Q: What does r²SCAN give for diffusion of interstitial Ni in sinoite (disilicon dinitride oxide) (path: the lowest for long-range travel along one line, charge +1) (remark: a rival form or path lies close; the supercell may bias an open shell's anisotropy; a doubtful electronic state; it may have changed its form; not checked against measurements)?
A: The diffusion barrier at -2% equibiaxial strain in the (001) plane is 0.373 eV.

Task: estimate the r²SCAN result for diffusion of interstitial Ta in monoclinic zirconium oxide (space group P2_1/c) (path: the lowest for long-range travel along one line, charge +2) (remark: a rival form or path lies close; the supercell may bias an open shell's anisotropy; a doubtful electronic state; it may have changed its form; not checked against measurements).
Answer: diffusion barrier at -2% equibiaxial strain in the (001) plane 2.705 eV